First-principles data

Compound	Space group	Case	Method	Remark	Result
Ta2WFe	P4/mmm	spins alternating (110) planes	DFT-r2SCAN	-	density of states within about 0.4 eV of the Fermi level 0.755 states/eV per atom; largest spin moment on one atom 1.238 μB
triclinic C<sub>8</sub>H<sub>6</sub>N<sub>2</sub>O<sub>2</sub>Te<sub>4</sub>	P-1, #2	-1% biaxial strain parallel to (010)	rVV10	-	density of states within about 0.4 eV of the Fermi level 0.101 states/eV per atom; energy relative to the unstrained cell 0.387 meV/atom; mean in-plane stress, positive in tension -0.420 GPa
MnBPb	P21/m	spins up-down-up-down	DFT-HSE06	-	density of states within about 0.4 eV of the Fermi level 0.365 states/eV per atom; largest spin moment on one atom 3.413 μB
monoclinic Fe<sub>5</sub>Ni<sub>6</sub>Si	C2/m, #12	-	HSE12s	-	density of states within about 0.4 eV of the Fermi level 0.257 states/eV per atom; spin polarisation near the Fermi level -17.11 %; largest spin moment on one atom 3.523 μB
monoclinic Ga<sub>4</sub>Al<sub>4</sub>AsPSb<sub>6</sub>	Cm, #8	under an applied pressure of 1.5 GPa	MS-PBEl	-	density of states within about 0.4 eV of the Fermi level 0.045 states/eV per atom
monoclinic C<sub>26</sub>H<sub>12</sub>Br<sub>4</sub>GaS<sub>14</sub>	P2<sub>1</sub>/m, #11	-0.8% biaxial strain parallel to (001)	SOGGA	-	density of states within about 0.4 eV of the Fermi level 0.053 states/eV per atom
triclinic Mg<sub>3</sub>Y<sub>2</sub>CuAu	P1, #1	-	optB88-vdW	-	density of states within about 0.4 eV of the Fermi level 0.614 states/eV per atom
Sc6As4TeS	C2/m	+1% uniaxial strain along [001]	DFT-PBEsol	-	density of states within about 0.4 eV of the Fermi level 0.346 states/eV per atom; energy relative to the unstrained cell 0.812 meV/atom; uniaxial stress, positive in tension 1.297 GPa
In2GaAs3	C2/m	-2% biaxial strain in the (001) plane	DFT-PBEsol	-	density of states within about 0.4 eV of the Fermi level 0.331 states/eV per atom; energy relative to the unstrained cell 9.347 meV/atom; mean in-plane stress, positive in tension -3.520 GPa
trigonal Sr<sub>3</sub>Sc<sub>2</sub>ZrO<sub>9</sub>	P-3m1, #164	-	DFT-PBEsol	-	density of states within about 0.4 eV of the Fermi level 0.729 states/eV per atom
Sc2CrIr9	P4/mmm	-	DFT-r2SCAN	-	density of states within about 0.4 eV of the Fermi level 0.814 states/eV per atom; spin polarisation near the Fermi level 3.81 %; largest spin moment on one atom 2.237 μB
tetragonal SrMg<sub>2</sub>Ir<sub>4</sub>Si<sub>4</sub>	I-42m, #121	-	DFT-PBEsol	-	density of states within about 0.4 eV of the Fermi level 0.384 states/eV per atom
orthorhombic V<sub>6</sub>MnCo	Cmmm, #65	biaxially strained by +1.5% in the (010) plane, cell otherwise fixed	HISS	-	density of states within about 0.4 eV of the Fermi level 0.724 states/eV per atom
trigonal CrCdO<sub>6</sub>I	P-31m, #162	-	DFT-r2SCAN	doubtful	density of states within about 0.4 eV of the Fermi level 0.403 states/eV per atom; spin polarisation near the Fermi level 70.80 %; energy relative to the P312 order 329.4 meV/atom
trigonal Nb<sub>5</sub>TaC<sub>3</sub>N<sub>3</sub>	P3m1, #156	-	DFT-HSE06	-	density of states within about 0.4 eV of the Fermi level 0.394 states/eV per atom
orthorhombic CuAsTe	Pbcn, #60	-	r²SCAN+rVV10	-	density of states within about 0.4 eV of the Fermi level 0.185 states/eV per atom